Computed values

RbCu2I3 in Pnma was studied in r2SCAN+rVV10, where its volume per atom equals 32.9 Å3/atom.